| crystal | symmetry | case | functional | electron affinity (EA) [eV] |
|---|---|---|---|---|
| AlGaInAs$_{3}$(11$\bar{2}$0) | P3m1 | 4.1 Å thick film | revTPSS | 3.61 |
| GeSiO$_{4}$(110) | I4$_{1}$md | 6.5 Å thick film | PBE | 5.42 |
| AlGaO$_{3}$ | - | (0001) surface slab, thickness ≈ 9 Å, Bi substituted for the outermost Ga | PBE | 1.11 |
| SnGe$_{5}$(010) | Imm2 | 18.5 Å slab, dangling bonds saturated with H | PBEsol | 4.03 |